Calculated properties

According to r2SCAN, Be2VO3F3 [P2_1] has a calculated minimum direct energy gap of 3.15 eV.
At the HSE06+D3 level, KInS2 [R-3m] shows a calculated minimum direct energy gap of 3.42 eV, a density ρ of 3.98 g/cm^3 and a decomposition energy ΔEd (compound minus competing phases) of -59 meV per atom.
At the HSE06 level, Ca2PbMoO6 [R3] shows a calculated minimum direct energy gap of 3.47 eV and a calculated band gap including spin-orbit coupling of 3.16 eV.
At the r2SCAN level, Cs3LaOBr4 [Immm] shows a calculated minimum direct energy gap of 2.69 eV.
In the lab, SnCl2 (Pnma) shows a band gap of 3.9 eV. At the r2SCAN+rVV10 level, stannous chloride (SnCl2) [P-3m1] (without spin polarization) shows a calculated minimum direct energy gap of 2.73 eV.
According to HSE06, TlAlS2 [I4/mcm] has a calculated minimum direct energy gap of 1.30 eV.
According to HSE06, CsAlSe2 [C2/c] has a calculated minimum direct energy gap of 3.92 eV.
As measured, RhSbAs (P21/c) has a band gap of 0.4 eV (ceramic, 300 to 500 K, approximate thermal gap, sintered sample, resistivity vs temperature). At the HSE06 level, RhSbAs [P21/c] shows a calculated minimum direct energy gap of 0.78 eV.